First-principles data

compound	symmetry	case	functional	remark	result
Co₁₂P₇	#174	(0001) slab, outermost layer Co₆P₃, subsurface Co₆P₄	DFT-r2SCAN	-	work function φ 4.85 eV
ZnAlGaO₄	#227	randomly substituted solid solution	DFT-r2SCAN	-	average volume per atom 9.9 Å3/atom
Al₂EuGe	#62	(210) slab, outermost layer Al, subsurface Ge	DFT-r2SCAN	-	E_surf 0.80 J m⁻²
Sr6Sc2Al4O15	C2	(100) surface, ending in O over SrScO and Al, from the bulk band edges	DFT-r2SCAN	-	conduction band minimum below the vacuum level 0.22 eV
scheelite-type BaWO4	I41/a	Nb on W's site	DFT-HSE06	further charges may be stable	(+/−) defect level above the top of the valence band 1.73 eV; (+/−) defect level below the bottom of the conduction band 4.59 eV
Aurivillius-phase W₂Bi₂O₉	#60	-	DFT-r2SCAN	-	E_hull 0.0 meV per atom; cohesion energy 5.54 eV per atom; density ρ 8.73 g/cm3; heat of formation with spin-orbit effects included -1.910 eV per atom
MgAgAs-type SnAuEr	-	(110) slab, outermost layer SnAuEr, subsurface SnAuEr	DFT-r2SCAN	-	surface relaxation Δz of the outer Er atoms (relative to the slab center, outward positive) -0.05 Å; surface relaxation Δz of the outer Au atoms (relative to the slab center, outward positive) -0.09 Å; surface relaxation Δz of the outer Sn atoms (relative to the slab center, outward positive) 0.22 Å
InAgP₂Se₆	#163	self-trapped hole (STH)	r²SCAN+rVV10	-	trapping energy E_trap 0.06 eV; energy level above the valence band maximum 0.32 eV; lattice distortion energy 0.26 eV